Simulation summary

We ran AM05 on ordered Ge0.875Si0.125 [R3] (+0.75% [0001]/[1-100] shear strain) and found that its DOS near EF (about ±0.2 eV) is 0.149 states/eV per atom. When NaLi3H8N4 [C2] (at 3 GPa) is calculated with GGA-PBEsol (remark: without LO-TO splitting), the highest optical phonon frequency at Γ is 3406 cm⁻¹.